First-principles data

Formula & Case & Theory & Remark & Result \\
\hline
substrate-free Hf$_{0.5}$Zr$_{0.5}$O$_2$ film 2 cation layers thick, cut parallel to the (001) plane of the monoclinic P21/c crystal & alternating Hf/Zr planes, optimized in-plane lattice constants, areas from the as-cut cell, no adsorbates & r²SCAN+rVV10 & not checked against measurements; the film left that phase as it relaxed, and what it became depends on the search & mean bond length of O bound to 2 cations (at the surface) 1.95 Å; mean Bader charge of O bound to 2 cations (at the surface) -1.22 e; mean bond length of O bound to 4 cations (at the surface) 2.22 Å; mean Bader charge of O bound to 4 cations (at the surface) -1.38 e \\
free-standing (210) slab of antipolar orthorhombic (Pbca) HfO$_2$ with 5 cation layers & indices in the a, b, c = 10.0, 5.2, 5.0 Å setting, adsorbate-free & r²SCAN+rVV10 & not checked against measurements & mean bond length of O bound to 2 cations (at the face with the higher vacuum level) 2.00 Å; mean Bader charge of O bound to 2 cations (at the face with the higher vacuum level) -1.27 e; mean bond length of O bound to 3 cations (at the face with the higher vacuum level) 2.15 Å; mean Bader charge of O bound to 3 cations (at the face with the higher vacuum level) -1.32 e \\
a free-standing (-111) film of 5 cation layers cut from monoclinic (P21/c) ZrO2 & 2×1 cell, bare & r²SCAN+rVV10 & not checked against measurements & mean bond length of O bound to 2 cations (at the surface) 1.98 Å; mean Bader charge of O bound to 2 cations (at the surface) -1.21 e; mean bond length of O bound to 3 cations (at the surface) 2.15 Å; mean Bader charge of O bound to 3 cations (at the surface) -1.34 e; mean bond length of O bound to 4 cations (at the surface) 2.20 Å; mean Bader charge of O bound to 4 cations (at the surface) -1.37 e \\